PET-OMAD-S (machine-learned potential) predicts that trigonal Al4N3P (space group P3m1) (at 3 GPa) (remark: without LO-TO splitting) has a maximum zone-center phonon frequency (no LO-TO splitting) of 768 cm^-1. DFT (r2SCAN) gives monoclinic Li2CdSiSe2STe (space group Cm) (+0.8% biaxial strain in the (001) plane) a maximum first-shell Te–neighbour separation r_max of 2.838 Å and a lattice strain perpendicular to the (001) planes of -0.978 %.